DFT results

crystal, symmetry, method, result
Ga3 Ir2 Sr2, C2/m, r2SCAN meta-GGA, EFG Vzz (Ir) -27.5 ×10²¹ V/m²; EFG asymmetry (Ir) 0.69
Au2 I1 Rb3, I4/mmm, r2SCAN meta-GGA, EFG Vzz (Au) 0.22 ×10²¹ V/m²; EFG asymmetry (Au) 0.00; Au quadrupolar coupling magnitude 2.94 MHz; maximum gold nuclear quadrupole resonance (NQR) frequency 1.47 MHz